monoclinic zirconium titanium molybdenum carbide ZrTiMo₂C₄(010) [C2/m], t_film = 7.7 Å; r²SCAN; workfunction: 3.7 eV
monoclinic In₂Al₃P₃As₂(010) [Cm], t_film = 4.0 Å; r²SCAN; electron affinity (EA): 3.5 eV
monoclinic strontium calcium copper oxide SrCa₂Cu₃O₆ [C2/m]; GGA-PBEsol; volume: 12 Å3/atom
tetragonal Ag-Sn-Bi compound AgSnBi [I4mm]; GGA-PBEsol; elastic constant C33: 68.59 GPa; elastic constant C44: 11.57 GPa; VRH Poisson's ratio: 0.419; longitudinal wave speed c_L in a polycrystal: 2.795 km/s; polycrystalline shear wave velocity: 1.044 km/s; Debye temperature Θ_D from the average sound velocity: 121.7 K
tetragonal Ag-Cu compound AgCu₂(110) [I4/mmm], t_film = 3.8 Å; r²SCAN; mean nearest-neighbour (NN) spacing: 2.457 Å; geometric slab thickness excluding atomic radii: 2.119 Å; minimum distance between any two atoms: 2.352 Å
rhombohedral gallium aluminum phosphide Ga₅Al₂P₇ [R3m], neutral antisite phosphorus on the gallium sublattice (site 4 of 5), 42-atom supercell, elemental reference states; BEEF-vdW (remark: doubtful: it includes the strain energy of another functional's geometry); energy of formation: 2.9 eV
orthorhombic In₆P₅As [Pmm2], ruthenium at the indium position (site 4 of 4), 1 out of 12; MS-PBEl (remark: doubtful: the moment doesn't fit the electron count, so bands are partly filled on this k-mesh); net magnetic moment of the simulation cell (spin only): 0.889 μ_B; maximum local spin moment: 0.443 μ_B
monoclinic MgCd₃S₃Se [Pm], neutral missing cadmium atom (site 1 of 3), 32-atom supercell; HSE; theoretical largest E_g near the Fermi energy: 1.915 eV; theoretical E_LUMO − E_HOMO: 0.000 eV; maximum local spin moment: 0.426 μ_B
tetragonal sodium nickel hydride Na₂NiH₄ [I4/mmm], palladium at the nickel position, 1 out of 9; DFT-LDA (remark: doubtful: it includes the strain energy of another functional's geometry); energy of substitution: -0.3 eV
tetragonal Ag-Cu compound AgCu₆ [I4/mmm], lithium at the silver position, 1 out of 5; r²SCAN; energy of substitution: -0.8 eV
hexagonal Y-Pt-Ag-In compound Y₃Pt₂AgIn₃ [P6̄2m]; MACE-MPA-0 (machine-learned potential) (remark: without LO-TO splitting); highest phonon wavenumber at q = 0 (without LO–TO splitting): 157 cm-1
trigonal TaSnS₃Se [P3m1], phosphorus at the sulfur position (site 2 of 3), 1 out of 12; HISS; density of states within about 0.4 eV of the Fermi energy: 0.302 states/eV per atom
Mg7ScRh2Ag6 [I4mm]; r²SCAN; formation energy: -0.3 eV/atom
orthorhombic titanium oxide Ti₆O(010) [Cmmm], t_film = 12.2 Å; GGA-PBEsol; density of states within about 0.2 eV of the Fermi energy: 1.148 states/eV per atom
tetragonal scandium hafnium phosphide ScHfP₂(110) [I4₁/amd], t_film = 7.4 Å; HISS (remark: doubtful: it includes the strain energy of another functional's geometry); E_surf: 1.8 J/m^2
orthorhombic Ni-Al compound Ni₅Al₃ [Cmmm]; MS-PBEl; density of states within about 0.4 eV of the Fermi energy: 0.451 states/eV per atom
trigonal PbBiSbO₆ [P312]; r²SCAN; mass density: 7.593 g cm⁻³; mean nearest-neighbour (NN) spacing: 2.080 Å; a-axis lattice constant: 5.473 Å; unit-cell parameter c: 5.344 Å; mean Sb–neighbor distance (6 nearest neighbors): 2.005 Å; mean Bi–neighbor distance (6 nearest neighbors): 2.117 Å
Na2LiCoH6 [Fm-3m]; GGA-PBEsol; volume: 8 Å3/atom
Ta5Co [C2/m], (100) surface, 9.6 Å film; MACE-MPA-0 (machine-learned potential); E_surf: 2.6 J/m^2
V₂AlC MAX phase [P6₃/mmc], manganese at the aluminum position, 1 out of 8; r²SCAN; density of states within about 0.4 eV of the Fermi energy: 0.567 states/eV per atom; degree of spin polarisation around E_F: -2.04 %; net magnetic moment of the simulation cell (spin only): 2.768 μ_B; maximum local spin moment: 3.787 μ_B
trigonal cesium thallium telluride CsTlTe(112̄0) [P3m1], t_film = 14.9 Å; HSE; theoretical energy gap: 1.5 eV
W-Ir-Co compound WIr₃Co₂, slab model of the (110) surface, ~8 Å thick, indexed on the ordered crystal's axes; PBEsol+DMFT; theoretical energy gap: 0.0 eV
trigonal Nb-Co-Pt compound Nb₃Co₈Pt [P3m1]; r²SCAN (remark: not the ground state); density of states within about 0.4 eV of the Fermi energy: 1.079 states/eV per atom; degree of spin polarisation around E_F: -29.67 %; maximum local spin moment: 1.829 μ_B
monoclinic Ta-Mo compound Ta₄Mo₃(100) [C2/m], t_film = 5.1 Å; PBEsol+DMFT; largest long-lived d-shell local moment in the paramagnetic state: 0.099 μ_B; maximum equal-time d-shell moment: 1.747 μ_B; effective mass enhancement: 1.045